{"formula": "gas-phase ligand exchange Pt(MeCp)(CH3)3 + BCl3 → Pt(MeCp)(CH3)2Cl + BCl2CH3", "xc": "transition-state theory with Eckart tunneling on PW6B95-D3(BJ)//ωB97X-D3(BJ)", "remark": "not checked against measurements; part of the path wasn't followed, so the barrier may be higher", "log10 of the high-pressure-limit rate constant (cm³ molecule⁻¹ s⁻¹) at 100 °C": -25.9, "log10 of the high-pressure-limit rate constant (cm³ molecule⁻¹ s⁻¹) at 200 °C": -23.8, "log10 of the high-pressure-limit rate constant (cm³ molecule⁻¹ s⁻¹) at 300 °C": -22.5, "log10 of the high-pressure-limit rate constant (cm³ molecule⁻¹ s⁻¹) at 400 °C": -21.5}
{"formula": "the gas-phase protolysis Rh(Me-amd)(CO)2 + HCl → RhCl(CO)2 + HMe-amd", "case": "HMe-amd: N,N'-dimethylacetamidine, Me-amd: N,N'-dimethylacetamidinate", "xc": "transition-state theory with Eckart tunneling on PW6B95-D3(BJ)//ωB97X-D3(BJ)", "remark": "the same calculation in ωB97M-V missed its lab check on rates; overstated, as the saddle lies below the reactants; the pair may be trapped as a complex", "log10 of the high-pressure-limit rate constant (cm³ molecule⁻¹ s⁻¹) at 100 °C": -13.0, "log10 of the high-pressure-limit rate constant (cm³ molecule⁻¹ s⁻¹) at 200 °C": -12.6, "log10 of the high-pressure-limit rate constant (cm³ molecule⁻¹ s⁻¹) at 300 °C": -12.9, "log10 of the high-pressure-limit rate constant (cm³ molecule⁻¹ s⁻¹) at 400 °C": -13.0}
{"formula": "protonolysis reaction SiH(CH₃)₃(g) + HI(g) → SiI(CH₃)₃(g) + H₂(g)", "xc": "transition-state theory with Eckart tunneling on PBE0-D3(BJ)//ωB97X-D3(BJ)", "remark": "the same calculation in ωB97M-V missed its lab check on rates", "log10 of the high-pressure-limit rate constant (cm³ molecule⁻¹ s⁻¹) at 100 °C": -28.0, "log10 of the high-pressure-limit rate constant (cm³ molecule⁻¹ s⁻¹) at 200 °C": -24.8, "log10 of the high-pressure-limit rate constant (cm³ molecule⁻¹ s⁻¹) at 300 °C": -22.7, "log10 of the high-pressure-limit rate constant (cm³ molecule⁻¹ s⁻¹) at 400 °C": -21.2}
{"formula": "the gas-phase ligand exchange Nb(CH3O)5 + SiH2Cl2 → Nb(CH3O)4Cl + SiH2ClOCH3", "xc": "transition-state theory with Eckart tunneling on ωB97M-V//ωB97X-D3(BJ)", "remark": "not checked against measurements; a lower saddle may exist; overstated, as the saddle lies below the reactants", "log10 of the high-pressure-limit rate constant (cm³ molecule⁻¹ s⁻¹) at 100 °C": -14.2, "log10 of the high-pressure-limit rate constant (cm³ molecule⁻¹ s⁻¹) at 200 °C": -14.6, "log10 of the high-pressure-limit rate constant (cm³ molecule⁻¹ s⁻¹) at 300 °C": -14.9, "log10 of the high-pressure-limit rate constant (cm³ molecule⁻¹ s⁻¹) at 400 °C": -15.0}
{"formula": "ligand-exchange channel of the gas-phase IrF₆ + SiH₃N(CH₃)₂ reaction leading to Ir(N(CH₃)₂)F₅ + SiH₃F", "xc": "transition-state theory with Eckart tunneling on r2SCAN-D4//ωB97X-D3(BJ)", "remark": "not checked against measurements; in ωB97M-V at 300 °C it's limited by collisions, so only an upper bound; needs a change of spin, so may be far slower; overstated, as the saddle lies below the reactants; strong spin-orbit coupling is left out", "log10 of the second-order rate constant (cm^3 molecule^-1 s^-1) for the S = 3/2 pathway at 100 °C in the infinite-pressure limit": -12.1, "log10 of the second-order rate constant (cm^3 molecule^-1 s^-1) for the S = 3/2 pathway at 200 °C in the infinite-pressure limit": -12.4, "log10 of the second-order rate constant (cm^3 molecule^-1 s^-1) for the S = 3/2 pathway at 300 °C in the infinite-pressure limit": -12.5, "log10 of the second-order rate constant (cm^3 molecule^-1 s^-1) for the S = 3/2 pathway at 400 °C in the infinite-pressure limit": -12.6}
{"formula": "gas-phase reaction Al(CH3)3 + cyclo[OSiH2OSiH2OSiH2] → Al(OSiH2OSiH2OSiH2CH3)(CH3)2", "case": "second reactant: a molecular model of a siloxane ring of three Si; surface modeled: silica", "xc": "transition-state theory with Eckart tunneling on ωB97M-V//ωB97X-D3(BJ)", "remark": "not checked against measurements", "log10 of the high-pressure-limit rate constant (cm³ molecule⁻¹ s⁻¹) at 100 °C": -19.0, "log10 of the high-pressure-limit rate constant (cm³ molecule⁻¹ s⁻¹) at 200 °C": -18.1, "log10 of the high-pressure-limit rate constant (cm³ molecule⁻¹ s⁻¹) at 300 °C": -17.4, "log10 of the high-pressure-limit rate constant (cm³ molecule⁻¹ s⁻¹) at 400 °C": -17.0}
{"formula": "gas-phase abstraction Ru(C2H5)Cp(CO)2 + NH2 → Ru(CH3CH)Cp(CO)2 + NH3", "xc": "transition-state theory with Eckart tunneling on PBE0-D3(BJ)//ωB97X-D3(BJ)", "remark": "not checked against measurements", "log10 of the high-pressure-limit rate constant (cm³ molecule⁻¹ s⁻¹) at 100 °C": -12.8, "log10 of the high-pressure-limit rate constant (cm³ molecule⁻¹ s⁻¹) at 200 °C": -12.9, "log10 of the high-pressure-limit rate constant (cm³ molecule⁻¹ s⁻¹) at 300 °C": -12.9, "log10 of the high-pressure-limit rate constant (cm³ molecule⁻¹ s⁻¹) at 400 °C": -12.9}
{"formula": "the gas-phase oxidative addition RhCl(CO)2 + SiH4 → RhH(SiH3)Cl(CO)2", "xc": "transition-state theory with Eckart tunneling on r2SCAN-D4//ωB97X-D3(BJ)", "remark": "the same calculation in ωB97M-V missed its lab check on rates; in ωB97M-V at 300 °C it's limited by collisions, so only an upper bound; a lower saddle may exist; overstated, as the saddle lies below the reactants; may be far slower at low pressure", "log10 of the high-pressure-limit rate constant (cm³ molecule⁻¹ s⁻¹) at 100 °C": -9.4, "log10 of the high-pressure-limit rate constant (cm³ molecule⁻¹ s⁻¹) at 200 °C": -9.3, "log10 of the high-pressure-limit rate constant (cm³ molecule⁻¹ s⁻¹) at 300 °C": -9.3, "log10 of the high-pressure-limit rate constant (cm³ molecule⁻¹ s⁻¹) at 400 °C": -9.3}
{"formula": "gas-phase reaction MoOF4 + SiH(OSiH3)3 → MoH(O)F3 + SiF(OSiH3)3", "case": "second reactant: a molecular model of a hydride; surface modeled: silica", "xc": "transition-state theory with Eckart tunneling on PBE0-D3(BJ)//ωB97X-D3(BJ) (ωB97X-V for some structures)", "remark": "not checked against measurements; part of the path wasn't followed, so the barrier may be higher", "log10 of the high-pressure-limit rate constant (cm³ molecule⁻¹ s⁻¹) at 100 °C": -24.3, "log10 of the high-pressure-limit rate constant (cm³ molecule⁻¹ s⁻¹) at 200 °C": -22.5, "log10 of the high-pressure-limit rate constant (cm³ molecule⁻¹ s⁻¹) at 300 °C": -21.2, "log10 of the high-pressure-limit rate constant (cm³ molecule⁻¹ s⁻¹) at 400 °C": -20.3}
{"formula": "the gas-phase ligand exchange TiCpCl3 + AlH3 → TiHCpCl2 + AlH2Cl", "xc": "transition-state theory with Eckart tunneling on ωB97M-V//ωB97X-D3(BJ)", "remark": "not checked against measurements; in ωB97M-V at 300 °C it's limited by collisions, so only an upper bound; overstated, as the saddle lies below the reactants", "log10 of the high-pressure-limit rate constant (cm³ molecule⁻¹ s⁻¹) at 100 °C": -9.4, "log10 of the high-pressure-limit rate constant (cm³ molecule⁻¹ s⁻¹) at 200 °C": -9.3, "log10 of the high-pressure-limit rate constant (cm³ molecule⁻¹ s⁻¹) at 300 °C": -9.3, "log10 of the high-pressure-limit rate constant (cm³ molecule⁻¹ s⁻¹) at 400 °C": -9.6}
{"formula": "the gas-phase reaction MoOF4 + cyclo[OSiH2OSiH2] → MoO(OSiH2OSiH2F)F3", "case": "second reactant: a molecular model of a siloxane ring of two Si; surface modeled: silica", "xc": "transition-state theory with Eckart tunneling on PW6B95-D3(BJ)//ωB97X-D3(BJ)", "remark": "not checked against measurements; overstated, as the saddle lies below the reactants", "log10 of the high-pressure-limit rate constant (cm³ molecule⁻¹ s⁻¹) at 100 °C": -10.5, "log10 of the high-pressure-limit rate constant (cm³ molecule⁻¹ s⁻¹) at 200 °C": -11.3, "log10 of the high-pressure-limit rate constant (cm³ molecule⁻¹ s⁻¹) at 300 °C": -11.8, "log10 of the high-pressure-limit rate constant (cm³ molecule⁻¹ s⁻¹) at 400 °C": -12.1}
{"formula": "gas-phase addition of CH₄ to MoO₂Br₂ to form Mo(CH₃O)(OH)Br₂", "xc": "transition-state theory with Eckart tunneling on PW6B95-D3(BJ)//ωB97X-D3(BJ)", "remark": "not checked against measurements; needs a change of spin, so may be far slower; may be far slower at low pressure; a path in another spin may be far faster", "log₁₀ k∞ at 100 °C (singlet PES, k∞ in cm³ molec⁻¹ s⁻¹)": -59.1, "log₁₀ k∞ at 200 °C (singlet PES, k∞ in cm³ molec⁻¹ s⁻¹)": -49.4, "log₁₀ k∞ at 300 °C (singlet PES, k∞ in cm³ molec⁻¹ s⁻¹)": -43.1, "log₁₀ k∞ at 400 °C (singlet PES, k∞ in cm³ molec⁻¹ s⁻¹)": -38.6}
{"formula": "protonolysis reaction WCl₅(g) + N₂H₄(g) → W(NH₂NH)Cl₄(g) + HCl(g)", "xc": "transition-state theory with Eckart tunneling on PW6B95-D3(BJ)//ωB97X-D3(BJ)", "remark": "the same calculation in ωB97M-V missed its lab check on rates; a lower saddle may exist; a far lower saddle may exist; overstated, as the saddle lies below the reactants; strong spin-orbit coupling is left out", "log10 of the high-pressure-limit rate constant (cm³ molecule⁻¹ s⁻¹) at 100 °C": -11.2, "log10 of the high-pressure-limit rate constant (cm³ molecule⁻¹ s⁻¹) at 200 °C": -12.1, "log10 of the high-pressure-limit rate constant (cm³ molecule⁻¹ s⁻¹) at 300 °C": -12.7, "log10 of the high-pressure-limit rate constant (cm³ molecule⁻¹ s⁻¹) at 400 °C": -13.0}
{"formula": "gas-phase reaction Al(CH3CH(CH3)O)(CH3)2 + cyclo[OSiH2OSiH2OSiH2OSiH2] → Al(OSiH2OSiH2OSiH2OSiH2CH3)(CH3CH(CH3)O)(CH3)", "case": "second reactant: a molecular model of a siloxane ring of four Si; surface modeled: silica", "xc": "transition-state theory with Eckart tunneling on ωB97M-V//ωB97X-D3(BJ)", "remark": "not checked against measurements", "log10 of the high-pressure-limit rate constant (cm³ molecule⁻¹ s⁻¹) at 100 °C": -21.7, "log10 of the high-pressure-limit rate constant (cm³ molecule⁻¹ s⁻¹) at 200 °C": -20.8, "log10 of the high-pressure-limit rate constant (cm³ molecule⁻¹ s⁻¹) at 300 °C": -20.2, "log10 of the high-pressure-limit rate constant (cm³ molecule⁻¹ s⁻¹) at 400 °C": -19.8}
{"formula": "gas-phase reaction Si(CH3)2(N(CH3)2)2 + SiH(OSiH3)3 → SiH(CH3)2(N(CH3)2) + Si(OSiH3)3(N(CH3)2)", "case": "second reactant: a molecular model of a hydride; surface modeled: silica", "xc": "transition-state theory with Eckart tunneling on ωB97M-V//ωB97X-D3(BJ)", "remark": "not checked against measurements", "log10 of the high-pressure-limit rate constant (cm³ molecule⁻¹ s⁻¹) at 100 °C": -31.5, "log10 of the high-pressure-limit rate constant (cm³ molecule⁻¹ s⁻¹) at 200 °C": -28.5, "log10 of the high-pressure-limit rate constant (cm³ molecule⁻¹ s⁻¹) at 300 °C": -26.5, "log10 of the high-pressure-limit rate constant (cm³ molecule⁻¹ s⁻¹) at 400 °C": -25.1}
{"formula": "the gas-phase ligand exchange MoBr4 + SiH2Cl2 → MoBr3Cl + SiH2BrCl", "xc": "transition-state theory with Eckart tunneling on ωB97M-V//ωB97X-D3(BJ)", "remark": "not checked against measurements", "log10 of the high-pressure-limit rate constant (cm³ molecule⁻¹ s⁻¹) at 100 °C": -26.1, "log10 of the high-pressure-limit rate constant (cm³ molecule⁻¹ s⁻¹) at 200 °C": -23.6, "log10 of the high-pressure-limit rate constant (cm³ molecule⁻¹ s⁻¹) at 300 °C": -22.0, "log10 of the high-pressure-limit rate constant (cm³ molecule⁻¹ s⁻¹) at 400 °C": -20.8}
{"formula": "the gas-phase ligand exchange NbH3Cp2 + SiH3N(CH3)2 → NbH2(N(CH3)2)Cp2 + SiH4", "xc": "transition-state theory with Eckart tunneling on PBE0-D3(BJ)//ωB97X-D3(BJ)", "remark": "not checked against measurements", "log10 of the high-pressure-limit rate constant (cm³ molecule⁻¹ s⁻¹) at 100 °C": -37.9, "log10 of the high-pressure-limit rate constant (cm³ molecule⁻¹ s⁻¹) at 200 °C": -33.4, "log10 of the high-pressure-limit rate constant (cm³ molecule⁻¹ s⁻¹) at 300 °C": -30.4, "log10 of the high-pressure-limit rate constant (cm³ molecule⁻¹ s⁻¹) at 400 °C": -28.3}
{"formula": "gas-phase oxidative addition Ir(EtCp) + CH3OH → IrH(CH3O)(EtCp)", "xc": "transition-state theory with Eckart tunneling on ωB97M-V//ωB97X-D3(BJ)", "remark": "this method missed its lab check on rates; needs a change of spin, so may be far slower; overstated, as the saddle lies below the reactants; may be far slower at low pressure; strong spin-orbit coupling is left out", "log₁₀ k∞ at 100 °C (singlet PES, k∞ in cm³ molec⁻¹ s⁻¹)": -9.4, "log₁₀ k∞ at 200 °C (singlet PES, k∞ in cm³ molec⁻¹ s⁻¹)": -9.5, "log₁₀ k∞ at 300 °C (singlet PES, k∞ in cm³ molec⁻¹ s⁻¹)": -10.1, "log₁₀ k∞ at 400 °C (singlet PES, k∞ in cm³ molec⁻¹ s⁻¹)": -10.8}
{"formula": "gas-phase oxidative addition of CH₃CH₂I to PtCl₂(CO) to form Pt(C₂H₅)Cl₂I(CO)", "xc": "transition-state theory with Eckart tunneling on PW6B95-D3(BJ)//ωB97X-D3(BJ)", "remark": "the same calculation in ωB97M-V missed its lab check on rates; may be far slower at low pressure; the pair may be trapped as a complex; backside and radical paths weren't searched", "log10 of the high-pressure-limit rate constant (cm³ molecule⁻¹ s⁻¹) at 100 °C": -15.3, "log10 of the high-pressure-limit rate constant (cm³ molecule⁻¹ s⁻¹) at 200 °C": -15.2, "log10 of the high-pressure-limit rate constant (cm³ molecule⁻¹ s⁻¹) at 300 °C": -15.2, "log10 of the high-pressure-limit rate constant (cm³ molecule⁻¹ s⁻¹) at 400 °C": -15.1}
{"formula": "the gas-phase abstraction MoO2I2 + SiCl3 → MoO2I + SiCl3I", "xc": "transition-state theory with Eckart tunneling on PW6B95-D3(BJ)//ωB97X-D3(BJ)", "remark": "not checked against measurements; part of the path wasn't followed, so the barrier may be higher; overstated, as the saddle lies below the reactants", "log10 of the high-pressure-limit rate constant (cm³ molecule⁻¹ s⁻¹) at 100 °C": -13.4, "log10 of the high-pressure-limit rate constant (cm³ molecule⁻¹ s⁻¹) at 200 °C": -13.8, "log10 of the high-pressure-limit rate constant (cm³ molecule⁻¹ s⁻¹) at 300 °C": -14.0, "log10 of the high-pressure-limit rate constant (cm³ molecule⁻¹ s⁻¹) at 400 °C": -14.2}
{"formula": "gas-phase oxidative addition of CH₄ to PtCl₂(CO)₂ to form PtH(CH₃)Cl₂(CO)₂", "xc": "transition-state theory with Eckart tunneling on PW6B95-D3(BJ)//ωB97X-D3(BJ)", "remark": "the same calculation in ωB97M-V missed its lab check on rates; may be far slower at low pressure", "log10 of the high-pressure-limit rate constant (cm³ molecule⁻¹ s⁻¹) at 100 °C": -44.3, "log10 of the high-pressure-limit rate constant (cm³ molecule⁻¹ s⁻¹) at 200 °C": -37.5, "log10 of the high-pressure-limit rate constant (cm³ molecule⁻¹ s⁻¹) at 300 °C": -33.1, "log10 of the high-pressure-limit rate constant (cm³ molecule⁻¹ s⁻¹) at 400 °C": -29.9}
{"formula": "gas-phase protolysis Co(acac)2 + HCl → Co(acac)Cl + Hacac", "case": "Hacac: acetylacetone (enol), acac: acetylacetonate", "xc": "transition-state theory with Eckart tunneling on PBE0-D3(BJ)//ωB97X-D3(BJ)", "remark": "the same calculation in ωB97M-V missed its lab check on rates", "log10 of the high-pressure-limit rate constant (cm³ molecule⁻¹ s⁻¹) at 100 °C": -13.2, "log10 of the high-pressure-limit rate constant (cm³ molecule⁻¹ s⁻¹) at 200 °C": -13.1, "log10 of the high-pressure-limit rate constant (cm³ molecule⁻¹ s⁻¹) at 300 °C": -13.0, "log10 of the high-pressure-limit rate constant (cm³ molecule⁻¹ s⁻¹) at 400 °C": -12.9}
{"formula": "gas-phase ligand exchange between SiF₄ and Al(CH₃)₃ to form SiF₃CH₃ and Al(CH₃)₂F", "xc": "transition-state theory with Eckart tunneling on CCSD(T)//ωB97X-D3(BJ)", "remark": "not checked against measurements", "log10 of the high-pressure-limit rate constant (cm³ molecule⁻¹ s⁻¹) at 100 °C": -20.1, "log10 of the high-pressure-limit rate constant (cm³ molecule⁻¹ s⁻¹) at 200 °C": -18.9, "log10 of the high-pressure-limit rate constant (cm³ molecule⁻¹ s⁻¹) at 300 °C": -18.0, "log10 of the high-pressure-limit rate constant (cm³ molecule⁻¹ s⁻¹) at 400 °C": -17.4}
{"formula": "gas-phase addition of SiH₄ to WOF₄ to form WH(SiH₃O)F₄", "xc": "transition-state theory with Eckart tunneling on PW6B95-D3(BJ)//ωB97X-D3(BJ)", "remark": "not checked against measurements; may be far slower at low pressure", "log10 of the high-pressure-limit rate constant (cm³ molecule⁻¹ s⁻¹) at 100 °C": -27.6, "log10 of the high-pressure-limit rate constant (cm³ molecule⁻¹ s⁻¹) at 200 °C": -24.5, "log10 of the high-pressure-limit rate constant (cm³ molecule⁻¹ s⁻¹) at 300 °C": -22.4, "log10 of the high-pressure-limit rate constant (cm³ molecule⁻¹ s⁻¹) at 400 °C": -20.9}